crystal	system	theory	remark	lower limit of log10 of the uptake rate on Mo(110) over that on Si3N4 (150 °C)	lower limit of log10 of the uptake rate on Mo(110) over that on Si3N4 (250 °C)	lower limit of log10 of the uptake rate on Mo(110) over that on Si3N4 (350 °C)	upper limit of log10 of the uptake rate on Mo(110) over that on Si3N4 (150 °C)	upper limit of log10 of the uptake rate on Mo(110) over that on Si3N4 (250 °C)	upper limit of log10 of the uptake rate on Mo(110) over that on Si3N4 (350 °C)
bare Mo(110) versus amorphous Si3N4 with 4.3 NH2 and 4.3 NH per nm²	initial uptake of bis(acetylacetonato)dioxomolybdenum after the inhibitor acetylacetone (enol) (100 Pa; a full layer wherever it stays), precursor at 10 Pa	transition-state theory on r2SCAN+rVV10 (no better than guessing on published processes)	this method missed its lab check on sticking probabilities; first steps on ideal surfaces, not a film's selectivity; one patch of a glass that a learned potential made; the limits are for a further step that takes 1 s or no time; the slab has a lower form; this approach missed its lab check on selectivity; uptake on Mo(110) is rough; uptake on Si3N4 may be too low	-12.7	-13.3	-13.6	-10.2	-8.2	-6.8